With PBE, we obtain for rhombohedral AgCo (11-20) in R-3m (slab thickness = 8.1 Å) a DOS near EF (about ±0.2 eV) of 1.114 states/eV per atom, a spin polarisation of the electronic states near the Fermi level of -68.03 % and a highest spin magnetic moment among all atomic sites of 1.851 Bohr magnetons.